[r2SCAN] orthorhombic CaAgAuZn2 (Imm2, No. 44): η of the EFG at Ag = 0.18
[r²SCAN+SOC] trigonal Fe2ScF9 (P-3m1, No. 164): Fe orbital moment for magnetization along the c axis = 0.011 μB, μ_orb of Fe (spins ∥ a) = 0.011 μB
[r2SCAN] triclinic Ni4Rh7Ir (P-1, No. 2), Ir-193 Moessbauer spectrometry: nuclear quadrupole splitting of Ir = -0.63 mm/s, principal EFG component V_zz at the Ir site = -3.96 ×10²¹ V/m², η of the EFG at Ir = 0.48
[r²SCAN+SOC] tetragonal FeCoIr6 (P4/mmm, No. 123): Fe orbital moment for magnetization along the c axis = 0.067 μB, Co orbital moment for magnetization along the c axis = 0.048 μB, μ_orb of Fe (spins ∥ a) = 0.096 μB, μ_orb of Co (spins ∥ a) = 0.064 μB
[r²SCAN+rVV10] tetragonal KHgF (P4/nmm, No. 129): principal EFG component V_zz at the Hg site = -3.16 ×10²¹ V/m², η of the EFG at Hg = 0.00
[r2SCAN] Y2GaGe (P21/m): net magnetization = 0.00 μ_B/atom
[r²SCAN+rVV10 with HSE06 band edges] orthorhombic Te2SO7 (Pmn2_1, No. 31), vanadium atom occupying a Te lattice site (remark: further charges may be stable): charge-state transition level (+1/0) referenced to the VBM = 1.99 eV, charge-state transition level (+1/0) under the CBM = 2.97 eV, charge-state transition level (0/-1) referenced to the VBM = 2.49 eV, charge-state transition level (0/-1) under the CBM = 2.47 eV
[r²SCAN+SOC] orthorhombic Mn5P (Cmmm, No. 65): magnetocrystalline anisotropy constant = 0.087 MJ/m³, anisotropy energy E_ani = 0.0087 meV per magnetic atom
[SCAN] tetragonal LaAuSb2 (P4/nmm, No. 129): compression modulus = 71 GPa
[r2SCAN] tetragonal Pt5GaSi (P4/mmm, No. 123): principal EFG component V_zz at the Si site = 0.44 ×10²¹ V/m²
[r2SCAN] tetragonal La3Ru2Au (P4/mmm, No. 123): magnitude of C_Q(Au) = 27.5 MHz, maximum gold nuclear quadrupole resonance (NQR) frequency = 13.8 MHz
[HSE06+SOC] monoclinic TlBa2(OH)7 (C2/c, No. 15), holes (remark: The holes are so heavy that they may hop rather than move in bands, which the calculation assumes): Seebeck coefficient at room temperature and a carrier concentration of 1e+21 cm⁻³ = 130 μV/K
[r2SCAN] tetragonal CuAuSn (I4/mmm, No. 139): magnitude of C_Q(Au) = 96.9 MHz, maximum gold nuclear quadrupole resonance (NQR) frequency = 48.5 MHz
[r2SCAN] orthorhombic Al5O3N3 (Pmm2, No. 25): maximum Pockels coefficient r_max = 0.81 pm/V, max. electro-optic FOM (n³r) = 5.25 pm/V, maximum electro-optic figure of merit n³r/ε (ε along the field) = 0.82 pm/V
[r2SCAN] monoclinic SrGaIrO5 (C2/c, No. 15): calculated band gap with SOC = 0.30 eV
[r²SCAN+rVV10 with HSE06 band edges] GeBi2Te4 on PtS2: CBO (GeBi2Te4 relative to PtS2) = -0.666 eV